First-principles data

Crystal  System  Method  Remark  ⁷¹Ga quadrupolar coupling constant C_Q [MHz]  ηQ
InGaZnO₄ (amorphous, quench rate = 3 K/ps)  Ga atom (bonded to 4 O; 3.22 Å from the defect) at interstitial H (charge +1; as a hydroxyl; nearest metals Zn at 2.5 Å, In at 2.6 Å, Ga at 2.9 Å, Zn at 2.9 Å and Zn at 3.1 Å)  r2SCAN  such values missed their lab check; a learned potential made the glass; includes a lasting rearrangement of the glass  -13.4  0.59